HSE06-D3(BJ)//r²SCAN+rVV10 run on hydroxylated bixbyite Y2O3(111), OH_br density = 3.1 nm⁻² (br = bridging), reaction O-Y(C5H5)2* + H2O → O-Y(C5H5)(OH)* + CpH (co-reactant's ligand exchange; following O-H* + YCp3 → O-Y(C5H5)2* + CpH; the grafted Y is bonded to one O and one OH of the surface), 1.94 nm² cell (remark: r2SCAN+rVV10 missed its lab check on barriers; the barrier may be largely the molecule's release from another site) finished: activation barrier from the adsorbed state = 1.22 eV, apparent barrier referenced to separated reactants = 0.16 eV, Ea,rev (from adsorbed products) = 0.50 eV, overall reaction barrier, maximum energy rise from any state to a subsequent state, including product desorption = 1.28 eV
DFT (PBEsol) run on SiO2 (amorphous, surface OH: 4.1 nm⁻²), band of the rock of CH3 bonded to Si (mixed with the antisymmetric Si-C stretch of CH3 bonded to Si; the 3rd highest in wavenumber of 3 such; one mode per cell) at the reacting site after the step O-H* + SiMe3(OMe) → O-SiMe2(OMe)* + CH4, 1.5 nm² cell (remark: not checked against measurements; one small patch, and a learned potential made the glass; the product may have lower forms) finished: infrared intensity per cell for polarization perpendicular to the surface = 3.4 km/mol
RPBE//rev-vdW-DF2 run on Zn(C2H5)2 on the (110) surface of molybdenum precovered with 5.3 bromine atoms per nm², 1.12 nm² cell (remark: the same calculation in rev-vdW-DF2 missed its lab check on clean surfaces; the layer rearranges into a higher form than its reference, and a lower one may exist) finished: adsorption energy E_ads (negative = bound) = 0.57 eV
harmonic transition-state theory on r²SCAN+rVV10//rev-vdW-DF2 run on ring-opening step cyclo[C(CH3)(NCH3)N(CH3)SiH]* -> SiHC(CH3)(NCH3)2* on the Ni(111) surface (remark: the same calculation in rev-vdW-DF2 missed its lab check on barriers; only an estimate, as no saddle converged; further bonds break past the saddle) finished: log10(kf/s⁻¹) at 200 °C = -6.7, log10(kf/s⁻¹) at 300 °C = -3.3, log10(kf/s⁻¹) at 400 °C = -0.9, base-10 logarithm of the reverse reaction rate constant in s⁻¹ at 300 °C = 2.9
BEEF-vdW on rescaled rev-vdW-DF2 geometries run on near-surface diffusion of O away from the bulk in Si/Ti-terminated TiSi(210), axes b < c < a, the most weakly bound atom of an adsorbed layer of 10.3 O atoms/nm² (10 per cell), with the others left on the surface, from its most stable site 2.15 to 4.3 Å deep to that up to 2.15 Å deep (remark: not checked against measurements) finished: overall energy barrier without zero-point correction = 0.56 eV
HISS run on C on O's site with added H near the interface of amorphous Al2O3 on β-Ga2O3(-201), 3.4 Å into the β-Ga2O3 from interface 1 (remark: one site in one model; a metastable level in HSE06; includes a wider rearrangement of the stack; the same calculation in HSE06 missed its lab check) finished: E(+3/+2) − EV(β-Ga2O3) = 3.61 eV
HISS run on 4H-silicon carbide, substitutional Sc impurity at the Si site complexed with a C vacancy defect, on the hexagonal site of C and the quasi-cubic site of Si, net spin 0 μB at charge +1 and 1 μB at charge 0 (remark: from an extrapolated curve; such barriers missed their lab check, and real ones can be far lower) finished: height of the crossing point above the initial-state minimum in the configuration coordinate diagram, electron capture at q = +1 = 1.03 eV
rev-vdW-DF2 run on CH3NH on the Al/Cu-terminated η2-CuAl(001) surface, with a the longest and b the shortest cell axis finished: shortest N-Al distance (adsorbate N, surface Al) = 2.05 Å, intra-adsorbate C–H bond length = 1.10 Å, intra-adsorbate C–N bond length = 1.48 Å, intra-adsorbate N–H bond length = 1.03 Å
PBE0-D3(BJ)/SMD//B3LYP-D4 with 12 explicit outer waters run on aqueous equilibrium [Au(H2O)2]⁺ + C10H12N2O8⁴⁻ ⇌ [Au(C10H13N2O8)(OH)]³⁻ + H2O, ligand, in any protonation state: ethylenediaminetetraacetate (remark: the same calculation in ωB97M-V/SMD missed its lab check; the method's mean absolute error on like measurements is 3.3 log units) finished: log10 K_assoc at T = 25 °C = 13.4
LC-ωPBE-D3(BJ)/SMD//B3LYP-D4 run on aq. H2SO5 oxidation of GeH(SiH3)(OH)-SiH3 (Ge-Si bond, SiGe cluster model), 3 further explicit waters, etchant at 1 mol/L, its parts already together, an alternative to the lowest path found, multistep oxidation (remark: this method missed its lab check; ωB97M-V's barriers for Ge and SiGe are far above those from measured etch rates) finished: activation free energy at 25 °C (largest rise from the reactants or any earlier minimum) = 98.7 kJ mol⁻¹
r²SCAN+rVV10 run on O-deficient orthorhombic Pca2_1 HfO2 with uncompensated vacancies on 3.12% of the O sites, (001) film at +2% biaxial strain, Hf32O62 cell, uniform polarization reversal with oxygen crossing the cation planes, through Pbcm finished: mean anion travel with respect to the cation sublattice = 0.710 Å, effective charge of an anion over its travel = -2.11 e
HSE06 on r²SCAN geometries run on amorphous gallium-zinc oxide (1:2 Ga:Zn), O atom (bonded to 1 Ga and 2 Zn; 3.41 Å from the defect) at an O vacancy holding one H (charge +1; as H on metal; the missing O was bonded to 1 Ga and 3 Zn; nearest metals Ga at 1.7 Å, Zn at 2.2 Å, Zn at 2.3 Å, Zn at 2.6 Å and Zn at 3.4 Å) (remark: such values missed their lab check; a learned potential made the glass) finished: ¹⁷O NMR quadrupolar coupling parameter C_Q = 4.95 MHz
HSE06 hybrid DFT run on wurtzite ZnO (P63mc), Tc on Zn's site, charge +1, spin 2, about Cs symmetry, nucleus: Tc with 5 O at 2.05 to 2.19 Å, part of the defect and with the most spin (remark: transition-metal guests' couplings missed their lab check; the orbital term is left out, and may be large) finished: A_iso(⁹⁹Tc) = -285 MHz, ⁹⁹Tc dipolar hyperfine constant b (A∥ = a + 2b) = -31.9 MHz
harmonic transition-state theory on r²SCAN+rVV10//rev-vdW-DF2 run on reaction Rh(cod)(Cp)* → Rh(cyclo[CH2CH2CHCHCH2CHCHCH])(Cp)* + H* on Rh(211) precovered with 7.9 NH per nm², 1.78 nm² cell, cod: 1,5-cyclooctadiene (remark: the same calculation in rev-vdW-DF2 missed its lab check on clean surfaces' barriers; the slab's lower magnetic state isn't used; may be too fast, as any rise to the separated fragments isn't counted) finished: log10(kf/s⁻¹) at 200 °C = 1.2, log10(kf/s⁻¹) at 300 °C = 3.2, log10(kf/s⁻¹) at 400 °C = 4.6
HSE06 hybrid DFT run on monoclinic zirconium dioxide (P2_1/c), substitutional Zn impurity at the Zr site, net spin 0 μB at charge 0 and 1 μB at charge -1 (remark: one charge is never the lowest (negative U)) finished: charge-state transition level (0/-) referenced to the VBM = 1.81 eV, charge-state transition level (0/-) under the CBM = 3.48 eV
HSE06 hybrid DFT run on monoclinic HfO2 (P21/c), C on O's site next to Sn on Hf's site, on the O site with 3 Hf neighbours at a mean 2.08 Å, net spin 2 μB at charge 0 and 1 μB at charge -1, in a metastable form at charge -1 (remark: one charge is never the lowest (negative U); the spin is unsure; such values missed their lab check) finished: free-to-bound emission linewidth at 0 K (electron capture in charge state 0) = 0.52 eV
r2SCAN meta-GGA run on wurtzite GaN (P63mc), Cd on Ga's site next to Zn on Ga's site, in its lowest form at each charge (remark: not checked against measurements) finished: charge-state transition level (0/-) referenced to the VBM = 0.31 eV, d(ET − EV)/dp, 0/-1 level = 3 meV/GPa, pressure derivative of the (0/-1) level depth below the conduction-band minimum = 33 meV/GPa
rev-vdW-DF2 run on HCHO* → HCO* + H* step on the (0001) facet of Ru precovered with 1.3 DMPD per nm², 1.59 nm² cell, dmpd: 2,4-dimethylpentadienyl (remark: this method missed its lab check on clean surfaces' barriers; any barrier to entering the layer is left out) finished: transition-state energy referenced to the vapour-phase reactant = -1.18 eV
HSE06 on r²SCAN+rVV10 geometries run on polar orthorhombic (Pca21) HfO2 with Be on 3.12% of the cation sites and compensating vacancies on 1.56% of the O sites, (001) film at +2% biaxial strain, one quasi-random Hf31BeO63 cell, uniform polarization reversal with the polar and spacer layers swapping roles finished: calculated energy gap (at the transition state) = 5.57 eV
BEEF-vdW on rev-vdW-DF2 geometries run on bare CoSi2(111), ending in a Si-Co-Si trilayer, ordered monolayer of the amine C10H6F17N (R-NH2 → RNH2*, R = 1H,1H,2H,2H-perfluorodecyl) (remark: not checked against measurements; a small difference, which magnifies errors) finished: ΔE per added molecule (2.34 → 2.73 molecules/nm², ΔE < 0 favorable) = -1.2 eV, ΔE per added molecule (2.73 → 3.28 molecules/nm², ΔE < 0 favorable) = -0.4 eV
HSE06 hybrid DFT run on beta-Ga2O3 (C2/m), Zn on Ga's site next to interstitial Li, charge +2, spin 1, on the Ga site with 4 O at a mean 1.84 Å, about Cs symmetry, nucleus: Ga with 4 O at 1.82 to 1.89 Å, 1.89 Å from the atom with the most spin, mean of 2 alike finished: e²qQ/h for ⁶⁹Ga = 25.0 MHz, nuclear quadrupole coupling asymmetry η = 0.67, net spin within the atom's Voronoi cell = -0.006 electrons, s-orbital spin population in the atom's PAW sphere = -0.004 electrons, site-projected net spin of p character (PAW sphere) = -0.009 electrons, Nd↑ − Nd↓ in the atom's PAW sphere = 0.005 electrons
LAK ΔSCF on r²SCAN geometries run on m-HfO2(001) between two Ti3AlC(001) contacts, added F atom (bonded to 5 Ti at 2.05 to 2.09 Å; 2.1 Å into the electrode from the electrode's outer plane) at F on C's site (2.1 Å into the electrode from the electrode's outer plane) in a stack (remark: atoms' shifts narrowly missed their lab check; one small model of the interface; includes a wider rearrangement of the stack; the stack's own moments are left out) finished: F 1s BE (vs. EF, calibrated to one measured line) = 687.76 eV
LAK on r²SCAN geometries run on amorphous In-Ga-Zn-O (In:Ga:Zn = 1:3:6), O atom (bonded to 1 Ga and 3 Zn; 2.46 Å from the defect) at an O vacancy with one H 4.0 Å away (charge -1; as H on metal; the missing O was bonded to 2 Ga and 2 Zn; the metals nearest to the vacant site are Ga at 1.3 Å, Zn at 1.8 Å, Zn at 2.0 Å, Zn at 3.1 Å and Ga at 3.6 Å) (remark: such values missed their lab check; a learned potential made the glass; metals trap two of the electrons, and in HSE06 such forms are almost never as stable as charge +1; includes a lasting rearrangement of the glass) finished: ¹⁷O NMR quadrupolar coupling parameter C_Q = 1.05 MHz
RPBE on r²SCAN geometries run on substitutional Na on the Ru site in amorphous Ru70Ta30, mean over sites (remark: not checked against measurements; a learned potential made the glass) finished: energy of substitution with Na and Ru chemical potentials taken from the bulk elements = 2.80 eV